Within r2SCAN+D3(BJ), trigonal ordered Hf$_{0.5}$Ti$_{0.5}$S$_{2}$ (space group P-3m1) is found to have an a of 3.522 angstrom, a c-axis lattice parameter of 11.54 angstrom, a density of 4.751 g/cm³, an average nearest-neighbor distance ⟨d$_{NN}$⟩ of 2.479 angstrom, a shortest Hf–X distance (X in the first shell) of 2.513 angstrom and a d$_{max}$ from Hf to its first coordination shell of 2.513 angstrom.
orthorhombic ScNbGa$_{2}$ (space group Pmm2) was studied in DFT-r2SCAN (remark: doubtful: it includes the strain energy of another functional's geometry), where its heat of formation equals -0.3 eV atom⁻¹.
Experiment gives SnO2 (rutile, P42/mnm) a formation enthalpy of -138.8 kcal/mol. orthorhombic stannic oxide (space group C222$_{1}$) was studied in DFT-r2SCAN, where its heat of formation equals -1.4 eV atom⁻¹.
FeB-type titanium monosilicide (+0.8% biaxial strain parallel to (010)) was studied in DFT-PBEsol, where its atomic volume equals 15 A^3/atom.
Within DFT-PBEsol, tetragonal ordered Sn$_{0.2}$Si$_{0.8}$C (space group I-4) is found to have a frequency of the lowest Γ-point optical mode (negative values denote imaginary frequencies) of 224.1 cm⁻¹.
wurtzite indium(III) antimonide (space group P6$_{3}$mc) (-2% biaxial strain parallel to (0001)) was studied in AM05, where its frequency of the lowest Γ-point optical mode (negative values denote imaginary frequencies) equals 30.33 cm⁻¹.
tetragonal SnSiTe (space group P4/nmm) was studied in LDA+SOC, where its average DOS within approximately ±0.2 eV of the Fermi level equals 0.447 states/eV per atom.
trigonal ordered Cd$_{0.5}$Zn$_{0.5}$Te (space group P3m1) was studied in PET-OMat-S (machine-learned potential), where its atomic volume equals 33 A^3/atom.
Within DFT-PBE, monoclinic ZrSi$_{2}$N$_{4}$ (space group Pm) (under uniaxial strain of +2% in the [100] direction) is found to have an a of 8.014 angstrom, a b lattice parameter of 3.083 angstrom, a c-axis lattice parameter of 7.847 angstrom, a density of 3.838 g/cm³, an average nearest-neighbor distance ⟨d$_{NN}$⟩ of 1.804 angstrom and a shortest Si–X distance (X in the first shell) of 1.707 angstrom.
Within DFT-PBEsol, Mg3Cd3S4Se2 (space group Cm) is found to have a shortest Se–X distance (X in the first shell) of 2.700 angstrom and a d$_{max}$ from Se to its first coordination shell of 2.783 angstrom.
Sr2HfTiO6 (space group P4/mmm) (+3% biaxial strain in the (110) plane) was studied in PET-OMAD-S (machine-learned potential), where its atomic volume equals 13 A^3/atom.
orthorhombic EuNd$_{3}$Co$_{3}$Ge$_{8}$ (space group Pmm2) was studied in PBE+U, where its atomic volume equals 20 A^3/atom.
Within PET-OMat-S (machine-learned potential), trigonal HfSiC$_{2}$ (space group P3m1) is found to have an atomic volume of 13 A^3/atom.
Within DFT-r2SCAN, monoclinic lithium metatitanate (space group C2/c) (remark: doubtful) is found to have a hole effective mass m$_{h}$* harmonically averaged over directions of 1.294 m_e.
A two-dimensional (2D) nanosheet of Pb$_{3}$GeSSe$_{2}$Te was studied in DFT-PBEsol (remark: doubtful), where its CBM depth below vacuum equals 3.6 eV.
trigonal lanthanum lutetium oxide (space group P3m1) was studied in SevenNet-0 (machine-learned potential) (remark: doubtful: the cell is unstable against strain in DFT), where its elastic constant C$_{11}$ equals 182.6 GPa, its elastic constant C$_{12}$ equals 151.6 GPa, its elastic constant C$_{13}$ equals 75.33 GPa, its elastic constant C$_{33}$ equals 143.7 GPa and its elastic constant C$_{44}$ equals 54.06 GPa.
orthorhombic Fe$_{3}$CoPt$_{3}$Ni$_{5}$ (space group Pmmm) (shear strain of +2.25% between the [001] and [100] directions) was studied in DFT-PBEsol, where its average DOS within approximately ±0.4 eV of the Fermi level equals 0.895 states/eV per atom, its spin polarization ratio near the Fermi energy equals -49.25 %, its largest on-site spin moment equals 2.963 μB, its strain energy equals 2.835 meV/atom and its σ$_{shear}$ equals 3.344 GPa.
Within DFT-PBE, orthorhombic ordered GaP$_{0.75}$Sb$_{0.25}$ (space group Amm2) is found to have an a of 4.014 angstrom, a b lattice parameter of 8.052 angstrom, a c-axis lattice parameter of 11.39 angstrom, a density of 4.452 g/cm³, an average nearest-neighbor distance ⟨d$_{NN}$⟩ of 2.421 angstrom and a shortest P–X distance (X in the first shell) of 2.369 angstrom.
Within SevenNet-l3i5+D3(BJ) (machine-learned potential), rhombohedral Zn$_{2}$HfGeO$_{6}$ (space group R3) is found to have an atomic volume of 11 A^3/atom.
Within rev-vdW-DF2, tetragonal ZnSnO$_{2}$ (space group P4/nmm) is found to have a heat of formation of -1.3 eV atom⁻¹.
cubic ordered Zn$_{0.25}$Cd$_{0.75}$Te (space group P-43m) was studied in DFT (LDA), where its theoretical bandgap energy equals 0.8 eV.
Experimentally, unstrained MgSiN2 (Pna21) has a band gap of 5.6 eV (X-ray emission and absorption). Within HSE06@PBE, orthorhombic magnesium silicon nitride ([100] axis strained by +2%, remaining dimensions unchanged) is found to have a theoretical bandgap energy of 5.1 eV.
trigonal Ge$_{3}$C (space group P3m1) (in the Si$_{3}$C lattice) was studied in DFT (LDA), where its average DOS within approximately ±0.2 eV of the Fermi level equals 0.241 states/eV per atom and its mean Fermi speed equals 6.212 10⁵ m/s.
trigonal ordered MgS$_{0.875}$Se$_{0.125}$ (space group P3m1) (under uniaxial strain of +0.5% in the [1-100] direction) was studied in DFT-PBE, where its strain energy equals 0.099 meV/atom and its uniaxial stress (+ tensile, − compressive) equals 0.273 GPa.